Simulation summary

With r2SCAN ΔSCF, we obtain for an In atom (with a share of the trapped electrons; neighbours O at 2.05, 2.14, 2.26 and 2.26 Å; nearest metal In at 3.01 Å; 1.89 Å from the defect) at an O vacancy (charge 0; the missing O was bonded to 3 In; nearest metals In at 1.7 Å, In at 1.9 Å, In at 2.0 Å, In at 3.6 Å and Zn at 3.7 Å) in amorphous In-Ga-Zn oxide (In:Ga:Zn = 3:1:1) (remark: not checked against measurements; a learned potential made the glass) an In 3d BE shift vs. mean In BE of the defect-free film of -0.04 eV. Calculations on an In atom (bonded to 4 O at 2.08 to 2.16 Å and 1 N at 2.19 Å; bonded to the added N; 6.4 Å into the amorphous In3GaZn2O8 from the interface) at an O vacancy with added N (charge +1; 7.0 Å into the amorphous In3GaZn2O8 from the interface) in a stack of amorphous Al2O3 on amorphous In3GaZn2O8 with PBEsol ΔSCF on HSE06 geometries (remark: atoms' shifts narrowly missed their lab check; one small model of the interface; includes a wider rearrangement of the stack) yield an In 3d core-level shift relative to the same atom in the defect-free structure of 0.37 eV, an In 3d chemical shift due to initial-state effects, relative to the same atom in the defect-free system of 0.46 eV and a final-state contribution to the In 3d core-level shift relative to the same atom without the defect of -0.09 eV. With HSE06 ΔSCF on r2SCAN geometries, we obtain for an In atom (neighbours O at 2.04, 2.10, 2.11, 2.12 and 2.22 Å; nearest metal Ga at 3.09 Å) in amorphous In-Ga-Zn oxide (In:Ga:Zn = 1:4:1) (defect-free, quenched sample 3) (remark: not checked against measurements; a learned potential made the glass) an In 3d BE shift vs. mean In BE of the defect-free film of -0.02 eV. With r2SCAN ΔSCF, we obtain for an In atom (with a share of the trapped electrons; neighbours O at 2.17, 2.21, 2.24, 2.32 and 2.33 Å; nearest metal Ga at 2.66 Å; 1.94 Å from the defect) at an O vacancy holding one H (charge -1; as H on metal; the missing O was bonded to 1 In and 2 Ga; nearest metals Ga at 1.7 Å, In at 1.9 Å, Ga at 2.1 Å, Ga at 3.1 Å and Ga at 3.6 Å) in amorphous ternary oxide containing indium and gallium in a mole ratio of 1 to 5 (remark: not checked against measurements; a learned potential made the glass; metals trap two of the electrons, and in HSE06 such forms are almost never as stable as charge +1; without the cell's charged background, about 0.2 eV higher per unit of positive charge) an In 3d BE shift vs. mean In BE of the defect-free film of -0.37 eV.